Simulation summary

When a Cl atom (bonded to Si, and to Ru of the surface) of intact adsorbed SiMe3Cl on clean Ru(0001) surface (coverage 0.99 × 10¹⁴ cm⁻²) is calculated with r2SCAN on r2SCAN+rVV10 geometries (remark: at best metastable, as a reacted form is lower), the ground-state q_Bader(Cl) is -0.74 e, the final-state partial charge on Cl from Bader analysis, including the charge of the core hole is -0.12 e and the core-hole-induced increase in the adsorbate's Bader electron count (overestimates CT) is 0.37.